Computed values

Crystal & Case & Theory & Remark & Result \\
\hline
amorphous Ga-Zn oxide (Ga:Zn = 1:2) & Zn atom (bonded to 3 O; to 4 O without the defect; 1.74 Å from the defect) at an O vacancy (charge 0; the missing O was bonded to 1 Ga and 2 Zn; nearest metals Zn at 1.3 Å, Ga at 1.6 Å, Zn at 1.7 Å, Zn at 3.4 Å and Ga at 3.5 Å) & HSE06 on r²SCAN geometries & such values missed their lab check; a learned potential made the glass & ⁶⁷Zn C_Q -9.5 MHz \\
amorphous oxide of In and Zn in the atomic ratio 2:1 & Zn atom (bonded to 4 O; to 5 O without the defect; 2.73 Å from the defect) at an O vacancy (charge +2; the missing O was bonded to 3 In and 1 Zn; nearest metals In at 2.3 Å, In at 2.3 Å, In at 2.6 Å, Zn at 2.7 Å and In at 3.3 Å) & r2SCAN & such values missed their lab check; a learned potential made the glass; includes a lasting rearrangement of the glass & ⁶⁷Zn C_Q 30.5 MHz; asymmetry parameter η of the electric field gradient tensor 0.23 \\
amorphous Ga-Zn oxide (Ga:Zn = 1:1) & Zn atom (bonded to 4 O; to 5 O without the defect; 3.79 Å from the defect) at an O vacancy (charge +2; the missing O was bonded to 1 Ga and 2 Zn; nearest metals Zn at 1.9 Å, Ga at 2.4 Å, Zn at 2.4 Å, Ga at 2.7 Å and Zn at 2.8 Å) & HSE06 on r²SCAN geometries & such values missed their lab check; a learned potential made the glass & ⁶⁷Zn C_Q 38.3 MHz \\
amorphous oxide of In and Zn in the atomic ratio 1:2 & Zn atom (neighbours O at 1.88, 1.98 and 2.08 Å; H at 1.60 Å; nearest metal Zn at 2.58 Å; 1.6 Å from the defect) at interstitial H (charge -1; as H on metal; nearest metals Zn at 1.6 Å, Zn at 1.7 Å, Zn at 3.2 Å, Zn at 3.2 Å and Zn at 3.2 Å) & HSE06 on r²SCAN geometries & such values missed their lab check; a learned potential made the glass; usually not the lowest form at this charge; the sign means little, as η is near 1 & ⁶⁷Zn C_Q 27.2 MHz; asymmetry parameter η of the electric field gradient tensor 0.99 \\
amorphous oxide of Ga and Zn in the atomic ratio 1:5 & Zn atom (bonded to 4 O; 3.89 Å from the defect) at an O vacancy holding two H (charge 0; as two H on metals; the missing O was bonded to 1 Ga and 3 Zn; nearest metals Ga at 1.6 Å, Zn at 2.1 Å, Zn at 2.2 Å, Zn at 3.0 Å and Zn at 3.5 Å) & HSE06 on r²SCAN geometries & such values missed their lab check; a learned potential made the glass; includes a lasting rearrangement of the glass & ⁶⁷Zn C_Q 23.5 MHz \\
amorphous In-Zn oxide (In:Zn = 1:3) & Zn atom (neighbours O at 1.86, 1.89 and 1.94 Å; nearest metal Zn at 3.04 Å; 2.13 Å from the defect) at an O vacancy (charge +2; the missing O was bonded to 1 In and 3 Zn; nearest metals Zn at 2.1 Å, Zn at 2.1 Å, In at 2.5 Å, Zn at 2.8 Å and In at 3.3 Å) & HSE06 on r²SCAN geometries & such values missed their lab check; a learned potential made the glass & ⁶⁷Zn C_Q 53.4 MHz; asymmetry parameter η of the electric field gradient tensor 0.44 \\
amorphous In-Ga-Zn-O (In:Ga:Zn = 5:1:6) & Zn atom (bonded to 5 O; 2.88 Å from the defect) at an O vacancy (charge +2; the missing O was bonded to 4 Zn; nearest metals Zn at 2.5 Å, Zn at 2.6 Å, Zn at 2.6 Å, Zn at 2.9 Å and Zn at 3.0 Å) & r2SCAN & such values missed their lab check; a learned potential made the glass & ⁶⁷Zn C_Q 23.8 MHz; asymmetry parameter η of the electric field gradient tensor 0.69 \\
amorphous In-Ga-Zn oxide (In:Ga:Zn = 1:1:4) & Zn atom (bonded to 4 O at 1.91 to 2.09 Å) (the lower in coupling of 2 such), defect-free, quenched sample 6 & r2SCAN & such values missed their lab check; a learned potential made the glass & ⁶⁷Zn C_Q 22.8 MHz; asymmetry parameter η of the electric field gradient tensor 0.21 \\
amorphous oxide of In and Zn in the atomic ratio 1:5 & Zn atom (bonded to 3 O; to 4 O without the defect; 1.90 Å from the defect) at an O vacancy (charge 0; the missing O was bonded to 1 In and 3 Zn; nearest metals Zn at 1.7 Å, Zn at 1.9 Å, Zn at 2.0 Å, In at 2.6 Å and Zn at 3.1 Å) & r2SCAN & such values missed their lab check; a learned potential made the glass; it may ionize in a larger cell & ⁶⁷Zn C_Q -25.0 MHz; asymmetry parameter η of the electric field gradient tensor 0.53 \\